First-principles data

An O atom (neighbours In at 2.11 Å (which has 5 O), In at 2.25 Å (6 O), In at 2.27 Å (6 O), In at 2.39 Å (6 O)) in non-crystalline InGaZnO4 formed by cooling at 270 kelvin per picosecond (defect-free, quenched sample 3) was studied in r²SCAN ΔSCF (remark: not checked against measurements; a learned potential made the glass), where its ΔE_B(O 1s) with respect to the pristine-film O average equals -0.32 eV. LiAu3Sn4 in P63mc (r2SCAN structure) was studied in hybrid DFT (HSE06), where its resistivity–mean free path product for transport along a, constant-λ approximation equals 16.2 ×10⁻¹⁶ Ω m², its product of bulk resistivity and electron mean free path for current along c, with constant mean free path equals 36.7 ×10⁻¹⁶ Ω m² and its resistivity-mean free path product ρλ in the constant-λ approximation (from the orientationally averaged conductivity) equals 19.9 ×10⁻¹⁶ Ω m².